Calculated properties

tetragonal CaMgAu6 intermetallic [P4/mmm, tetragonal] by DFT-r2SCAN -> calculated energy gap 0.00 eV
hexagonal nickel germanide (Ni2Ge) [P-62m, hexagonal] by DFT-r2SCAN -> calculated energy gap 0.00 eV